## CaCuOCl (Cmcm, No. 63)
the study of doping limits (r2SCAN, against HSE06's band edges) results
p-type dopability limit above the valence band edge: -0.20 eV
n-type pinning energy below the CBM: 2.25 eV

## Cu2Zn4Si2O9 (Cmc2_1, No. 36)
the study of doping limits (r2SCAN, against HSE06's band edges) results
p-type dopability limit above the valence band edge: -0.57 eV
n-type pinning energy below the CBM: 1.06 eV

## La4AsO4I (Cmmm, No. 65)
the study of doping limits (r2SCAN+rVV10, against HSE06's band edges) results
p-type dopability limit above the valence band edge: 0.72 eV
n-type pinning energy below the CBM: 0.47 eV

## CsCdScTe3 (Cmcm)
the study of doping limits (r2SCAN+rVV10, against HSE06's band edges) results
p-type dopability limit above the valence band edge: -0.20 eV
n-type pinning energy below the CBM: 0.40 eV

## CaB2C2 (I4/mcm, No. 140)
the study of doping limits (r2SCAN+rVV10, against HSE06's band edges) results
p-type dopability limit above the valence band edge: -0.24 eV
n-type pinning energy below the CBM: -1.97 eV

## Zn2GaSe3Br (Pm, No. 6)
the study of doping limits (r2SCAN+rVV10, against HSE06's band edges) results
p-type dopability limit above the valence band edge: 0.78 eV
n-type pinning energy below the CBM: 0.44 eV
doping limit (lesser of n-type and p-type): 0.44 eV

## wurtzite MgTe
the study of doping limits (r2SCAN+rVV10, against HSE06's band edges) results
p-type dopability limit above the valence band edge: 0.22 eV
n-type pinning energy below the CBM: 0.03 eV

## CuBSeS (Pna2_1, No. 33)
the study of doping limits (r2SCAN, against HSE06's band edges) results
p-type dopability limit above the valence band edge: -0.75 eV
n-type pinning energy below the CBM: 1.90 eV

## yellow-phase CsSnI3 (Pnma)
the study of doping limits (r2SCAN+rVV10, against HSE06's band edges) results
p-type dopability limit above the valence band edge: -0.08 eV
n-type pinning energy below the CBM: 1.08 eV

## Ba3Cu2H8 (R-3m, No. 166)
the study of doping limits (r2SCAN, against HSE06's band edges) results
p-type dopability limit above the valence band edge: 1.42 eV
n-type pinning energy below the CBM: 0.81 eV
larger of the n-type and p-type doping limits: 1.42 eV

## Na3TlI4 (I4/mmm, No. 139)
the study of doping limits (r2SCAN+rVV10, against HSE06's band edges) results
p-type dopability limit above the valence band edge: -1.30 eV
n-type pinning energy below the CBM: 1.60 eV

## NaYO2 (R-3m, No. 166)
the study of doping limits (r2SCAN, against HSE06's band edges) results
p-type dopability limit above the valence band edge: 1.13 eV
n-type pinning energy below the CBM: 1.29 eV

## LiCaN (Pnma, No. 62)
the study of doping limits (r2SCAN, against HSE06's band edges) results
p-type dopability limit above the valence band edge: 0.20 eV
n-type pinning energy below the CBM: -0.23 eV

## tetragonal BiOCl (P4/nmm, No. 129)
the study of doping limits (r2SCAN+rVV10, against HSE06's band edges) results
p-type dopability limit above the valence band edge: 0.98 eV
n-type pinning energy below the CBM: 0.23 eV

## chalcopyrite MgSiAs2 (I-42d)
the study of doping limits (r2SCAN, against HSE06's band edges) results
p-type dopability limit above the valence band edge: 0.02 eV
n-type pinning energy below the CBM: 0.07 eV
larger of the n-type and p-type doping limits: 0.07 eV

## CsLaSe2 (R-3m)
the study of doping limits (r2SCAN+rVV10, against HSE06's band edges) results
p-type dopability limit above the valence band edge: 0.12 eV
n-type pinning energy below the CBM: -0.59 eV

## BaCu2SeS (Pnma, No. 62)
the study of doping limits (r2SCAN+rVV10, against HSE06's band edges) results
p-type dopability limit above the valence band edge: -0.91 eV
n-type pinning energy below the CBM: 1.45 eV

## chalcopyrite CuBS2
the study of doping limits (r2SCAN, against HSE06's band edges) results
p-type dopability limit above the valence band edge: -0.77 eV
n-type pinning energy below the CBM: 1.50 eV

## TlLuS2 (R-3m, No. 166)
the study of doping limits (r2SCAN+rVV10, against HSE06's band edges) results
p-type dopability limit above the valence band edge: -1.05 eV
n-type pinning energy below the CBM: 0.44 eV

## Cs2PdBr4 (P4/mmm, No. 123)
the study of doping limits (r2SCAN+rVV10, against HSE06's band edges) results
p-type dopability limit above the valence band edge: 1.22 eV
n-type pinning energy below the CBM: 0.54 eV
doping limit (lesser of n-type and p-type): 0.54 eV

## Ga4SbAs3 (I-42m, No. 121)
the study of doping limits (r2SCAN+rVV10, against HSE06's band edges) results
p-type dopability limit above the valence band edge: -0.87 eV
n-type pinning energy below the CBM: -0.34 eV

## Ba3AlN3 (P63/m)
the study of doping limits (r2SCAN, against HSE06's band edges) results
p-type dopability limit above the valence band edge: 0.32 eV
n-type pinning energy below the CBM: -1.06 eV

## chalcopyrite LiInTe2
the study of doping limits (r2SCAN+rVV10, against HSE06's band edges) results
p-type dopability limit above the valence band edge: 0.38 eV
n-type pinning energy below the CBM: 0.45 eV
doping limit (lesser of n-type and p-type): 0.38 eV

## Ca3Sn4Se7 (R3, No. 146)
the study of doping limits (r2SCAN+rVV10, against HSE06's band edges) results
p-type dopability limit above the valence band edge: -0.50 eV
n-type pinning energy below the CBM: 0.87 eV

## KCuSe (P6_3/mmc, No. 194)
the study of doping limits (r2SCAN, against HSE06's band edges) results
p-type dopability limit above the valence band edge: -1.29 eV
n-type pinning energy below the CBM: 0.87 eV

## Na3TaTe4 (P-43m, No. 215)
the study of doping limits (r2SCAN+rVV10, against HSE06's band edges) results
p-type dopability limit above the valence band edge: 0.84 eV
n-type pinning energy below the CBM: 0.31 eV
doping limit (lesser of n-type and p-type): 0.31 eV

## Ag3TaS4 (P-43m)
the study of doping limits (r2SCAN+rVV10, against HSE06's band edges) results
p-type dopability limit above the valence band edge: 0.08 eV
n-type pinning energy below the CBM: 1.11 eV
doping limit (lesser of n-type and p-type): 0.08 eV

## orthorhombic antiperovskite Ca3AsN
the study of doping limits (r2SCAN+rVV10, against HSE06's band edges) results
p-type dopability limit above the valence band edge: -0.26 eV
n-type pinning energy below the CBM: -0.65 eV

## LuOI (P4/nmm)
the study of doping limits (r2SCAN+rVV10, against HSE06's band edges) results
p-type dopability limit above the valence band edge: -0.14 eV
n-type pinning energy below the CBM: -0.37 eV

## KHgSbS3 (P2_1/c, No. 14)
the study of doping limits (r2SCAN+rVV10, against HSE06's band edges) results
p-type dopability limit above the valence band edge: 0.43 eV

## Cu3PS4 (I-42m, No. 121)
the study of doping limits (r2SCAN+rVV10, against HSE06's band edges) results
p-type dopability limit above the valence band edge: -1.04 eV
n-type pinning energy below the CBM: 0.49 eV

## InGa2AlAs4 (Pmn2_1, No. 31)
the study of doping limits (r2SCAN+rVV10, against HSE06's band edges) results
p-type dopability limit above the valence band edge: -0.78 eV
n-type pinning energy below the CBM: -0.33 eV